formula, space group, system, theory, remark, highest phonon wavenumber at q = 0 (without LO–TO splitting) [cm-1]
rhombohedral Pb2SnTiO6, "R3m, #160", +2% (0001) biaxial strain, DFT (PBE), without LO-TO splitting, 706
CrOI, -, sheet, r2SCAN meta-GGA, not the ground state; without LO-TO splitting, 574
fluorite-type TiH2, -, -, PET-OMAD-S (machine-learned potential), without LO-TO splitting, 1328
tetragonal Sr3HfTi2O9, "P4/mmm, #123", -, CHGNet 0.3.0 (machine-learned potential), without LO-TO splitting, 787
trigonal Ga2AlN3, "P3m1, #156", "(0001) biaxial strain, ε_∥ = +4.5%, ε_⊥ = 0", DFT (PBEsol), without LO-TO splitting, 695
rhombohedral In2NI, "R3m, #160", -, PET-OMAD-S+D3(BJ) (machine-learned potential), without LO-TO splitting, 516
tetragonal Pb3ZnS2Se2, "I4/mmm, #139", -, PET-OMAD-S (machine-learned potential), without LO-TO splitting, 174
GeTi3O8, C222, -, DFT (PBEsol), without LO-TO splitting, 806